Formula & Symmetry & System & Functional & Remark & Result \\
\hline
Zr$_{4}$NS & - & slab model of the (110) surface, ~8 Å thick ({100} of the parent tetragonal lattice) & vdW-DF-cx & - & work function 2.52 eV \\
rhombohedral K$_{3}$AuSe$_{2}$ & R$\bar{3}$c & neutral $\mathrm{Va_{Au}}$, calculated in a cell of 24 atoms & HSE06 & - & calculated widest gap near the Fermi level 2.069 eV; calculated gap between filled and empty levels 0.841 eV; net spin moment of the cell 1 μB \\
trigonal Mg$_{2}$LaAs$_{2}$ & P$\bar{3}$m1 & - & PBEsol & - & lowest optical phonon at the zone centre (negative if imaginary) 118.8 cm⁻¹ \\
rhombohedral Hf$_{2}$Cr$_{3}$Al & R$\bar{3}$m & neutral $\mathrm{Al_{Hf}}$, 24-atom cell, chemical potentials of the pure elements & AM05 & doubtful: it includes the strain energy of another functional's geometry & formation energy 0.60 eV \\
Pt2Si & I4/mmm & - & AM05 & - & density of states within about 0.4 eV of the Fermi level 0.274 states/eV per atom \\
BaAu2InSn & - & (100) film, about 9 Å thick & PBEsol & doubtful & density of states within about 0.2 eV of the Fermi level 0.477 states/eV per atom \\
Zr5Ag & P4/mmm & (101) surface, 12.2 Å film & r2SCAN & - & mean distance to the nearest neighbour 3.028 Å; distance between the film's outermost nuclei 11.10 Å; shortest distance between two atoms 2.952 Å \\
hexagonal Ni$_{2}$Ge (dinickel germanide) & P6$_{3}$/mmc & $\mathrm{Cr_{Ge}}$, doped with 25% chromium & PBEsol+DMFT & - & largest lasting moment of a d shell in the paramagnet 3.272 μB; largest instantaneous moment of a d shell 3.578 μB \\
triclinic FrSbO$_{3}$ & P$\bar{1}$ & neutral $\mathrm{Va_{O}}$, 30-atom cell, chemical potentials of the pure elements & r2SCAN & doubtful: this method may have relaxed the cell to another structure than the given one & formation energy 3.84 eV \\
tetragonal Fr$_{5}$HF$_{4}$ & I4/m & (100) facet, 9.7 Å thick film & PBEsol & - & ionization energy 2.91 eV \\
monoclinic AcAlS$_{3}$ & C2/m & $\mathrm{As_{S}}$ (next to 2 Al), substitution level 1/18 & PET-OMat-S (machine-learned potential) & - & substitution energy 2.71 eV \\
LaCu2GaSn & P4/nmm & neutral Ga-on-Sn antisite, 30-atom cell, from the pure elements & SOGGA11 & doubtful: it includes the strain energy of another functional's geometry & formation energy 0.21 eV \\
La2NiPtO6 & C2/m & Ga substituting for Ni, 1 in 4 & SOGGA & not the ground state & net spin moment of the cell 5 μB; largest spin moment on one atom 1.310 μB \\
C11b Ti$_{2}$Pd & - & $\mathrm{Rh_{Ti}}$, substitution level 1/18 & MS-PBEl & doubtful: it includes the strain energy of another functional's geometry & substitution energy 0.04 eV \\
gamma′-trinickel aluminide & - & $\mathrm{Pb_{Ni}}$, substitution level 1/24 & PBEsol & - & substitution energy 1.82 eV \\
M'-LuTaO4 & P2/c & Cd substituting for Lu, 1 in 4 & HSE06 & - & calculated widest gap near the Fermi level 5.032 eV; calculated gap between filled and empty levels 0.000 eV; net spin moment of the cell 1 μB; largest spin moment on one atom 0.171 μB \\